Simulation summary

crystal  space group  theory  bulk modulus [GPa]
Bi2W4Se5S3Br3Cl3  P3  DFT-r2SCAN  22
Sc2GeS4  P21/m  r²SCAN+rVV10  39